- AgTeO3 (P21/c): r²SCAN electrons per atom (filled shells, Ag 4d) 9.9, band centre from the valence band top (filled shells, Ag 4d) -1.68 eV, electrons per atom (filled shells, Te 5s) 1.1, band centre from the valence band top (filled shells, Te 5s) -9.51 eV, electrons per atom (filled shells, Te 5p) 1.6, band centre from the valence band top (filled shells, Te 5p) -5.58 eV
- Zr4AlC2P (P-6m2): r²SCAN field gradient Vzz (Al) -5.33 ×10²¹ V/m², field gradient's asymmetry (Al) 0.00, quadrupole coupling size (Al) 18.9 MHz, highest NQR line (Al) 5.67 MHz, field gradient Vzz (C) 0.22 ×10²¹ V/m², field gradient's asymmetry (C) 0.00
- C14H14CdO8 (P-1): r²SCAN+rVV10 energy above hull 173 meV/atom, cohesive energy 4.96 eV/atom, density 2.07 g/cm³
- VO2F (vanadium dioxyfluoride) (P31): HSE06 calculated least direct gap 3.49 eV, calculated band gap with spin-orbit coupling 3.48 eV